compound  theory  remark  result
bilayer of CrPSe3  r2SCAN+rVV10  -  normal stiffness per unit area 61.9 GPa/nm; tangential stiffness 6.11 GPa/nm; interlayer gap d_gap (nucleus to nucleus) 3.17 Å
bilayer of CoTe  r2SCAN+rVV10  -  normal stiffness per unit area 42.9 GPa/nm; tangential stiffness 29.1 GPa/nm; interlayer gap d_gap (nucleus to nucleus) 3.10 Å
bilayer Ta2Te3  r2SCAN+rVV10  -  normal stiffness per unit area 65.0 GPa/nm; tangential stiffness 17.2 GPa/nm; interlayer gap d_gap (nucleus to nucleus) 2.42 Å
bilayer ZrTiSe4  r2SCAN+rVV10  -  normal stiffness per unit area 63.8 GPa/nm; tangential stiffness 19.6 GPa/nm; interlayer gap d_gap (nucleus to nucleus) 3.00 Å
bilayer NiSe2  r2SCAN+rVV10  -  normal stiffness per unit area 113 GPa/nm; tangential stiffness 26.9 GPa/nm; interlayer gap d_gap (nucleus to nucleus) 2.55 Å
bilayer of MoTe2  r2SCAN+rVV10  -  normal stiffness per unit area 59.8 GPa/nm; tangential stiffness 26.0 GPa/nm; interlayer gap d_gap (nucleus to nucleus) 3.51 Å
bilayer of PdI2O6  r2SCAN+rVV10  this method failed a lab check: normal stiffness  normal stiffness per unit area 147 GPa/nm
bilayer ZrS3  r2SCAN+rVV10  -  normal stiffness per unit area 62.6 GPa/nm; tangential stiffness 18.4 GPa/nm; interlayer gap d_gap (nucleus to nucleus) 3.03 Å